DFT results

In2BiSb [I-42d] / r²SCAN+rVV10 / nearest-neighbour bond length d(In–Sb): 2.83 Å / nearest-neighbour bond length d(In–Bi): 2.90 Å
Sr3EuZr4O12 [Pm] / r²SCAN shifted to the HSE06 gap / index of refraction for b-polarized light (589 nm): 2.29 / refractive index for 589 nm light polarised at an angle of 10° to the a-axis: 2.29 / refractive index at 10° from [001] at a wavelength of 589 nm: 2.35
Ta2Ga [I4/mcm] / r²SCAN / average Ta Bader charge: 0.59 e / average Ga Bader charge: -1.19 e
C8H10O4 [P-1, #2] / r²SCAN+rVV10 / hole effective mass at 4 degrees from the crystallographic a direction: 14 m0
C18H26N2O20Yb2 [P-1, #2] / r²SCAN+rVV10 / per-atom electron population of the occupied N(2p) states: 3.6 / band center ε_2p − E_VBM of occupied N states: -3.69 eV / per-atom electron population of the occupied H(1s) states: 0.5 / band center ε_1s − E_VBM of occupied H states: -5.90 eV / per-atom electron population of the occupied Yb(5d) states: 1.1 / band center ε_5d − E_VBM of occupied Yb states: -3.71 eV
Pt3Al [Pm-3m] / r²SCAN / mean Bader atomic volume of platinum: 17.9 Å³ / mean Bader atomic volume of aluminum: 5.1 Å³
rhombohedral C60 polymer (C) / r²SCAN+rVV10 / me*: 1.50 m0 [lab value: C (diamond, Fd-3m): electron mass 0.386 m_e (single crystal, conductivity, time-resolved cyclotron resonance)]
CsC8 [P6/mmm, #191] / r²SCAN / visible light transmittance of a 10 nm film: 95 % / energy width ΔE of the hyperbolic window: 0.87 eV / interband ε2 averaged over 800–2500 nm: 4.3
AuSb2 [Pa-3] / r²SCAN / E_form: -0.06 eV per atom [lab value: formation enthalpy -4.65 kcal/mol, or -0.0672 eV/atom (298 K)]
V4MoRu3 [Pmmm] / r²SCAN + spin-orbit coupling / anisotropy constant K: 0.020 MJ/m³ / E_MAE: 0.0034 meV per magnetic atom / spin part of the magnetisation: 0.15 T
InIr2La2 [C2/c, #15] / r²SCAN / 44 component of the elastic stiffness tensor in Voigt notation: 16.0 GPa / 55 component of the elastic stiffness tensor in Voigt notation: 15.5 GPa / 66 component of the elastic stiffness tensor in Voigt notation: 29.3 GPa / 15 component of the elastic stiffness tensor in Voigt notation: -0.2 GPa / 25 component of the elastic stiffness tensor in Voigt notation: -1.8 GPa / 35 component of the elastic stiffness tensor in Voigt notation: -4.7 GPa
Na2CrF4 [P21/c] / r²SCAN+U / mean Bader atomic volume of sodium: 8.2 Å³ / mean Bader atomic volume of chromium: 10.7 Å³ / mean Bader atomic volume of fluorine: 15.3 Å³